First-principles data

At the the study of doping limits (r2SCAN+rVV10, against HSE06's band edges) level, Sn2As2Te5 (P-3m1) shows a CBM energy minus n-type Fermi-level pinning energy of 0.58 eV, a p-type pinning energy relative to the VBM of -0.30 eV and a min(n-type doping limit below CBM, p-type doping limit above VBM) of -0.30 eV.
At the G₀W₀@r2SCAN, with the vacuum from r2SCAN level, the (100) surface of Al5O6(BO3) (Cmc21) shows an ionization energy (G0W0) of 10.02 eV and an electron affinity χ at the G_0W_0 level of 1.69 eV.
At the DFT-r2SCAN level, Hf3ZrO (C2/m) shows a bulk modulus B_0 of 140 GPa.
According to DFT-r2SCAN, Ba2LaPaO6 (Fm-3m) has a ΔH_f of -3.49 eV/atom.
At the DFT-r2SCAN level, Na2GeSe3 (P2_1/c) shows a cell volume per atom of 26.8 Å3/atom.
According to DFT-r2SCAN, monoclinic WMgO4 has a calculated direct band gap of 3.86 eV. Experimentally, it has a band gap of 4.06 eV (wolframite, direct, optical absorption).
According to DFT-r2SCAN, Au4Mn (I4/m) has a theoretical density of 16.42 g/cm³, an energy relative to competing phases of -11 meV atom⁻¹, a cohesive energy per atom of 3.58 eV/atom and an electronic density of states at the Fermi level N(E_F) of 0.29 per eV per atom. Experiment gives Au4Mn (I4/m) a density of 16.7 g/cm³ (ordered tetragonal).
At the DFT-r2SCAN level, a neutral O vacancy in Ag4TeO5 (C2/c) (O-rich) shows an E_form of 1.40 eV.
At the DFT-r2SCAN level, a (110)-oriented Ga4Co5Fe surface (P4/mmm) shows a vacuum work function of 4.83 eV.
According to DFT-HSE06, GaZn2NaTe4 (I-42m) has a calculated direct band gap of 1.87 eV, a calculated band gap with SOC of 1.59 eV, a theoretical density of 4.83 g/cm³ and an energy relative to competing phases of 40 meV atom⁻¹.
According to DFT-r2SCAN, a (11-22)-oriented Fe2Ti3Si3 surface (P6_3/mcm) has a vacuum work function of 4.08 eV.
At the DFT-r2SCAN level, the (105) surface of Th5AsSe4 (Immm) shows a γ_surf of 0.68 J/m².
At the r2SCAN, against HSE06's band edges level, interstitial Cu in Hf3Sr2O8 (C2/m) shows a depth of the donor charge transition level from the CBM of 1.08 eV, a depth of the deepest CTL from the closest band edge of 1.87 eV and an acceptor energy level E_A measured from the top of the valence band of 4.87 eV.
According to DFT-r2SCAN, Zr2I3Br (Pmn2_1) has a cell volume per atom of 32.6 Å3/atom.
At the DFT-r2SCAN level, ThSrP2 (P6_3/mmc) shows a cell volume per atom of 27.7 Å3/atom.
According to DFT-r2SCAN, an O interstitial in IrLaO3 (Pnma) has a single-atom oxygen binding energy in the host of -1.31 eV, an effective volume of one added oxygen atom of 10.8 Å^3 and a change in total magnetic moment of the cell on adding one O atom of 0.00 μ_B.
According to DFT-r2SCAN, a (20-21)-oriented NiAs-type NbS surface has a γ_surf of 0.97 J/m².
At the DFT-r2SCAN level, MnFeAl2 (Pmmm) shows a ΔH_f of -0.26 eV/atom.
According to r2SCAN+rVV10, ScSbSe3 (Pnma) has a bulk modulus B_0 of 34 GPa.
According to DFT-r2SCAN, Ga8Rh4Zr3 (Fm-3m) has a modulus of rigidity (G) of 66 GPa and a Young's modulus of 174 GPa.
According to evGW0 from r2SCAN, ZnMg2O3 (P-3m1) has an evGW0 direct band gap of 6.40 eV.
According to r2SCAN+rVV10, a (110)-oriented Y3Si6N11 surface (P4bm) has an electron affinity E_ea calculated with a semilocal XC functional of 0.45 eV and a semi-local DFT ionization potential (IP) of 3.91 eV.
At the r2SCAN+rVV10 level, Cu3RbTe2 (C2/m) shows a ΔH_f of -0.39 eV/atom.
According to DFT-r2SCAN, Sr3Ga2P4 (C2/c) has a minimum anti-site pair energy of 3.36 eV.